First-principles data

Formula  Space group  Case  Functional  Remark  Result
amorphous form of InGaZnO₄  -  O atom (bonded to 2 Ga and 1 Zn; 3.56 Å from the defect) at an O vacancy holding one H (charge +1; as H on metal; the missing O was bonded to 2 Ga and 1 Zn; nearest metals Zn at 2.2 Å, Ga at 2.2 Å, Ga at 2.4 Å, Zn at 2.8 Å and Ga at 3.2 Å)  r2SCAN  not checked against measurements; a learned potential made the glass; without the cell's charged background, about 0.2 eV higher per unit of positive charge; with the core hole its sign may differ  initial-state O 1s binding-energy shift (relative to its element's mean in the defect-free film) 0.36 eV; initial-state O 1s binding-energy shift (relative to the same atom without the defect) -0.01 eV
titanium-doped o-Hf₀.₅Zr₀.₅O₂ (Pbcn), dopant content 6.25% of cation sites  -  εxx = εyy = -1% referred to the polar phase's (001) plane, this phase's own lowest-energy orientation, one SQS realization, Hf₁₅Zr₁₅Ti₂O₆₄  HSE06 on r²SCAN+rVV10 geometries  not checked against measurements  highest filled level relative to the polar Pca21 film's (aligned at the anions) -0.40 eV; lowest empty level relative to the polar Pca21 film's (aligned at the anions) 0.13 eV
hydroxylated α-Al₂O₃(0001) surface with 15.3 bridging OH groups per nm²  -  band of the bend of OH bonded to two Al (the 4th highest in wavenumber of 4 such; one mode per cell) at the reacting site after the step O-H* + O-HfCl3* → (O)2HfCl2* + HCl (earlier: HfCl4 binds at O-H and loses Cl as HCl), 1.4 nm² per periodic cell  r²SCAN+rVV10  such values missed their lab check in r2SCAN+rVV10; the product may have lower forms; less sure, as it couples to atoms that were held  harmonic wavenumber 756 cm-1
a-InGaZnO (In:Ga:Zn = 1:4:1)  -  O atom (bonded to 2 In and 1 Ga; 3.02 Å from the defect) at interstitial H (charge +1; as a hydroxyl; nearest metals Ga at 2.5 Å, In at 2.7 Å, Ga at 2.8 Å, In at 3.1 Å and Ga at 3.2 Å)  r2SCAN  not checked against measurements; a learned potential made the glass; without the cell's charged background, about 0.2 eV higher per unit of positive charge; with the core hole its sign may differ  initial-state O 1s binding-energy shift (relative to its element's mean in the defect-free film) -0.63 eV; initial-state O 1s binding-energy shift (relative to the same atom without the defect) 0.04 eV
bare Mo(110)  -  reaction nPrCOOH → C4H7O2* + H* (by C-H scission; nPrCOOH = butanoic acid), 1.12 nm² cell  rev-vdW-DF2//r²SCAN+rVV10  r2SCAN+rVV10 missed its lab check on barriers  activation barrier (from the adsorbed state) 0.52 eV; transition-state energy (relative to the separated reactants) -1.27 eV
hydroxylated monoclinic HfO₂ (1̄11) facet with 2.3 terminal OH and 2.3 μ-OH groups per nm²  -  C atom (in C4H10Al; bonded to 2 H, C and Al; C-C 1.53 Å, C-Al 2.01 Å) of the adsorbed product of the step O-H* + AlEt3 → O-AlEt2* + C2H6, 0.76 nm⁻² coverage  r²SCAN on r²SCAN+rVV10 geometries  the product may have lower forms  Bader charge of C (ground state) -0.58 e; Bader charge of C (with the core hole, counting its charge) -1.28 e; adsorbate's gain of Bader electrons with the core hole (which overstates the charge transfer) 0.14
reaction H2* → 2 H* on Ru(0001) precovered with 2.9 tmm per nm²  -  1.02 nm² cell, tmm: trimethylenemethane  RPBE//rev-vdW-DF2  an adsorbed state may be short-lived  activation barrier from the adsorbed reactant 0.06 eV
dried amorphous SiO₂ surface exposing strained Si sites (free OH density 1.4 nm⁻²)  -  reaction O-H* + Ge2H6 → O-GeH3* + GeH4, 10 Pa gas pressure, 1.45 nm² cell  transition-state theory on r²SCAN+rVV10  this method missed its lab check on sticking probabilities; one patch of a glass that a learned potential made; the slab has a lower form; with estimated vibrations  log10 of the net rate per site in s⁻¹, ignoring competing reactions (150 °C) -21.2; log10 of the net rate per site in s⁻¹, ignoring competing reactions (250 °C) -17.3; log10 of the net rate per site in s⁻¹, ignoring competing reactions (350 °C) -14.6; log10 of the net rate per site in s⁻¹, ignoring competing reactions (450 °C) -12.7
zinc-blende Ge₀.₅Si₀.₅  -  aluminum substitutional on germanium, ordered structure, -1 charge state, defect concentration 1×10²⁰ cm⁻³, electron-phonon scattering neglected  PBEsol (partly with r²SCAN force constants) + T-matrix and Boltzmann transport  the same calculation in r2SCAN missed its lab check on dopants that give free carriers; the real, disordered material conducts heat much less well  lattice thermal conductivity at 300 K (with only the defect's mass change) 81.6 W/(m K); lattice thermal conductivity at 300 K (with only the defect's force-constant change) 85.0 W/(m K)
β-Si₃N₄  -  pair made of a magnesium substitutional on silicon and the hydrogen interstitial, charge -1, C1 symmetry, local vibrational mode: the 2nd highest of 3 found about its light atoms, a bend or wag of H across its bond to N  HSE06 at r²SCAN's lattice  further local modes may be missing  harmonic wavenumber 1369 cm-1
rutile SnO₂  P4₂/mnm, No. 136  silicon substitutional on tin, charge 0, atom: O with 1 Si at 1.88 Å and 2 Sn at 2.11 Å, 1.9 Å from the defect  PBEsol ΔSCF on r²SCAN geometries  such values missed their lab check  core-level O 1s binding-energy shift (relative to the perfect crystal) -0.10 eV
Si adatom on Si-terminated fluorite NiSi2(111)  -  most stable bulk-truncated termination  r²SCAN + transition-state theory with r²SCAN vibrations  this method missed its lab check on pure metals' adatoms; this ideal face wouldn't be stable in equilibrium  log10 of the defect's own diffusion coefficient in cm²/s at 300 °C -12.2